DFT results

monoclinic Sc6PAs5 (C2/m, No. 12), Ge-on-As substitution (site 3 of 3), 1 out of 20
functional: r2SCAN+SOC
density of states within about 0.4 eV of the Fermi level: 0.144 states/eV per atom

monoclinic Al6NiCo5 (P2/m, No. 10)
functional: SG4
density of states within about 0.4 eV of the Fermi level: 0.547 states/eV per atom

tetragonal Ti5Si4 (P41212, No. 92), Ge-on-Si substitution (site 2 of 2), 1 out of 16
functional: TM
density of states within about 0.4 eV of the Fermi level: 0.626 states/eV per atom

orthorhombic Mo4Ta2BC3 (Amm2, No. 38)
functional: rSCAN
remark: doubtful: it includes the strain energy of another functional's geometry
formation energy: 0.02 eV/atom

HfCoAl (P31m), neutral Co vacancy (6-fold site), 27-atom cell
functional: PBEsol
density of states within about 0.4 eV of the Fermi level: 0.676 states/eV per atom

monoclinic CrLiGe2O6 (C2/c, No. 15)
functional: PBEsol
theoretical band gap: 1.51 eV

monoclinic Y6SiTe3S2 (010) surface (C2/m, No. 12), t_film = 12.2 Å
functional: r2SCAN+SOC
work function: 2.70 eV

trigonal Cu2MgCaP2 (P-3m1, No. 164), neutral native Ca interstitial, 24-atom supercell, elemental reference states
functional: BEEF-vdW
formation energy: 2.08 eV

orthorhombic IrAsTe (010) surface (Pca21, No. 29), t_film = 6.2 Å
functional: rev-vdW-DF2
ionization potential: 5.28 eV

scheelite-type scandium vanadate (I41/a, No. 88), Se-on-vanadium substitution, 1 out of 8
functional: PBEsol+U
net spin moment of the cell: 1 μB
largest spin moment on one atom: 0.952 μB

A15 Mo3Ge (Pm-3n), neutral C interstitial, 32-atom cell
functional: SCAN
density of states within about 0.4 eV of the Fermi level: 0.486 states/eV per atom

cubic Tl2PdCl6 (110) surface (Fm-3m, No. 225), t_film = 13.7 Å
functional: HSE03
remark: doubtful: it includes the strain energy of another functional's geometry
surface energy: 0.07 J/m2

monoclinic V7ScTa4 (P2/m, No. 10), large pair separation
functional: SCAN+rVV10
remark: doubtful: the average over energy may be far from the value at the Fermi level itself, and can even change the other way
density of states within about 0.4 eV of the Fermi level: 1.318 states/eV per atom

HfGe2BiO8, film with its surfaces parallel to the (100) planes, approximately 10 Å thick, with S on the outermost O sites
functional: vdW-DF2
remark: doubtful
density of states within about 0.2 eV of the Fermi level: 0.238 states/eV per atom

monoclinic Sc2S3 (scandium(III) sulfide) (C2/c, No. 15), (010) facet, t_film = 21.7 Å
functional: PBEsol
ionization potential: 5.59 eV

tetragonal Al5AgNi4 (101) surface (P4/mmm, No. 123), t_film = 11.3 Å
functional: TM
remark: doubtful: it includes the strain energy of another functional's geometry
surface energy: 2.46 J/m2